Calculations on HfCl4 adsorbed on a full inhibitor layer of (dimethylamino)trimethylsilane (bound by SiMe3(NMe2) + H* → SiC3H9* + C2H7N; 2.8 per nm²), less one molecule per cell, on wurtzite CoO(0001) with 5.7 bridging OH per nm² (a model of native cobalt oxide) (1.40 nm² slab cell, gas phase at 10 Pa) with transition-state theory on rev-vdW-DF2//r2SCAN+rVV10 (remark: not checked against measurements; this method nearly closes the oxide's gap; with estimated vibrations) yield a log10 of the equilibrium fractional coverage by the intact molecule, ignoring reactions (250 °C) of 0.0.
Calculations on bis(ethylcyclopentadienyl)ruthenium adsorbed on a full inhibitor layer of CF3C2H4SH (bound by CF3C2H4SH → C3H4SF3* + ½ H2; 5.7 per nm²) on bare Ru(0001) (1.57 nm² cell, gas at 10 Pa) with transition-state theory on r2SCAN+rVV10 (remark: not checked against measurements; with estimated vibrations) yield a log10 of the equilibrium fractional coverage by the intact molecule, ignoring reactions (250 °C) of -9.9.
Calculations on H2 adsorbed on amorphous Al₂O₃ with 7.2 OH/nm² after Ru(chd)(CO)₃ → Ru(chd)(CO)₂* + CO (1.11 nm² slab cell, gas phase at 10 Pa) with transition-state theory on r2SCAN+rVV10 (remark: not checked against measurements; one patch of a glass that a learned potential made; the slab has a lower form) yield a log10 of the equilibrium fractional coverage by the intact molecule, ignoring reactions (250 °C) of -7.8.
Calculations on bis(ethylcyclopentadienyl)ruthenium adsorbed on a full inhibitor layer of aniline (bound by aniline → C6H6N* + H*; 1.7 per nm²) on bare a-HfO₂ (1.19 nm² slab cell, gas phase at 10 Pa) with transition-state theory on rev-vdW-DF2//r2SCAN+rVV10 (remark: not checked against measurements; crowded by its periodic images; one patch of a glass that a learned potential made; with estimated vibrations) yield a log10 of the equilibrium fractional coverage by the intact molecule, ignoring reactions (250 °C) of -7.2.